Calculated properties

An O atom (bonded to 1 In and 2 Ga at 1.85 to 2.12 Å) in amorphous InGaZnO4 of low density (5.53 g/cm³) (defect-free, quenched sample 7) was studied in r2SCAN with semicore states (remark: such values missed their lab check; a learned potential made the glass), where its NQCC C_Q for ¹⁷O equals 5.62 MHz.